Zn2SnO4 (Pbam) by rigid-ion Morse (force field) -> V/N 11.4 Å³ per atom